Q: What does r²SCAN give for the (0 1 0) face of F5Rb2Ti (Immm) (12.6 Å film)?
A: The work function φ is 2.41 eV.